Simulation summary

[PBE] rocksalt LaSe (space group Fm-3m), S at the Se position (S_{Se}), 1 out of 16: density of states within about 0.4 eV of the Fermi level = 0.621 states/eV per atom
[PBEsol] wurtzite AlP (space group P63mc), Zn substituting for Al, 1 in 18: theoretical widest gap near the Fermi level = 1.765 eV, theoretical gap between filled and empty levels = 0.000 eV; vs measured: undoped AlP (zincblende, F-43m): band gap = 2.45 eV (298 K, indirect)